DFT results

## BaHfV₂O₈ in P3̄m1, #164, (0001) facet, half a layer of Ba termination above O, from the bulk band edges
DFT (r2SCAN) results
ionization potential (IP): 5.9 eV

## SmMnSi₂ in Cmcm, #63
DFT (r2SCAN) results
V/N: 18 Å³ per atom

## Hf3Ti3NiSb2 in P-62m, (0001) surface, ending in Hf3Ni over Ti3Sb2
DFT (r2SCAN) results
workfunction: 3.7 eV

## InAsS₃ in Cmc2₁, #36, fluorine-for-sulfur substitution, Wyckoff 4a (0, 0.41, 0.32), at the chemical potential limit that most favors the defect
r²SCAN+rVV10 with HSE06 band edges results
energy of formation for net charge +1 with the electron chemical potential at the VBM: -0.29 eV
energy of formation for net charge -1 with the electron chemical potential at the VBM: 1.78 eV

## 6H-perovskite Ba₃CaSb₂O₉, (100) facet, half a layer of O termination above half a layer of O and O
DFT (r2SCAN) results
shift of the outer O atoms toward the vacuum, relative to the slab midplane: -0.37 Å

## LiBaAs in P-6m2, C on As's site, in the growth that favours it most
r²SCAN+rVV10 with HSE06 band edges results
energy of formation for net charge +3 with the electron chemical potential at the VBM: 2.19 eV
energy of formation for net charge +2 with the electron chemical potential at the VBM: 2.32 eV
energy of formation for net charge +1 with the electron chemical potential at the VBM: 2.50 eV
energy of formation for net charge 0 with the electron chemical potential at the VBM: 2.90 eV
energy of formation for net charge -1 with the electron chemical potential at the VBM: 3.79 eV

## SnGe3Te4 in R3m, (01-12) surface, ending in half a plane of Te over Ge and, on the other side, ending in half a plane of Te over 2 Ge
r²SCAN+rVV10 results
surface energy averaged over both terminations: 0.53 J/m2
mean surface stress (fxx + fyy)/2 (tension positive): 0.7 N/m

## BaSb2F12 in P-1, S on F's site, site 2i at 0.24 0.4 0.55
r²SCAN+rVV10 with HSE06 band edges results
remark: further charges may be stable
N_unpaired (q = +3): 0.00
N_unpaired (q = +2): 1
N_unpaired (q = +1): 2
N_unpaired (q = 0): 1
N_unpaired (q = -1): 0.00